DFT results

## Be-substituted Ge (Fd-3m, dopant site fraction 3.12%, dopant density 1.4×10²¹ cm⁻³), periodic charge-neutral doping, pristine r2SCAN lattice constants, SOC not included, using the L-valley conduction band edge
HSE06 on r²SCAN geometries results
remark: not checked against measurements; the band edge that is followed isn't the host's outermost in this method
theoretical band gap E_g of the undoped host: 0.733 eV

## α-cristobalite SiO₂(101) slab bearing 4.9 single silanols (≡Si-OH) per square nanometer of surface, band of the O-H stretch of OH bonded to Si (one mode per cell) at the reacting site after the step In-O-H* + HfCl4 → In-O-HfCl3* + HCl (earlier: InMe3 binds at O-H and loses Me as CH4, then H2O replaces the grafted group's Me with OH, releasing CH4 (twice)), 1.6 nm² per periodic cell
r²SCAN+rVV10 results
remark: the product may have lower forms
average interatomic distance in the bonds that stretch: 0.961 Å
Cartesian interatomic force constant along the bond: 50.1 eV/Å²

## anatase-phase TiO₂ in which 1 La and 1 Sb replace Ti atoms in a cell of 16 formula units, stress-free P1 cell, most stable atomic arrangement found, axes from the ideal anatase lattice (a ≤ b), evaluated for a single domain at 0 K with strain clamped
r²SCAN+rVV10 with PBEsol's Born charges and ε∞ results
remark: this method missed its lab check; functionals give different space groups; seems to include a switch that may be irreversible; the cell is polar, so this may be a frozen ferroelectric's response
b-axis large-signal dielectric constant κ for a ±1 MV/cm field swing: 75.6
induced polarisation along the b axis at 1 MV/cm, in the stiffer sense: 4.66 μC cm⁻²
energy stored per unit volume in a 1 MV/cm field along the stiffer of the ±b directions: 2.31 J/cm³
induced polarization ΔP at E = 1 MV/cm in the more polarizable sense of b: 8.55 μC cm⁻²
energy storage density at 1 MV/cm along b, in the softer direction: 2.73 J/cm³

## bixbyite Y₂O₃, calcium–nitrogen defect pair (Ca_Y–N_O), lowest-energy configuration for each charge state
r²SCAN results
remark: the supercell may bias an open shell's anisotropy; not checked against measurements
lowest eigenvalue of the elastic dipole tensor in charge state -1, with the Fermi level at the VBM (positive for lattice expansion): 3.9 eV
median eigenvalue of P_ij for q = -1 and E_F = E_v (positive = lattice expansion): 5.3 eV
maximum eigenvalue of the elastic dipole tensor P_ij for q = -1 and E_F = E_VBM (positive = expansive): 7.6 eV